Task: estimate the r²SCAN+rVV10 result for a surface Zr atom (bonded to 5 O, and to F of the adsorbate; 0.7 Å below the adsorbate-free surface's top heavy atom) beside the adsorbed product of the step WF5* → WF4* + F* (earlier: WF6 dissociates at its bond to F) on pristine monoclinic ZrO$_{2}$(-111) (surface coverage 0.75 nm⁻²) (remark: the product may have lower forms).
Answer: d$_{min}$(Zr–O) 1.92 Å, longest Zr–O bond 2.39 Å and length of the Zr-F bond to the adsorbed species 2.26 Å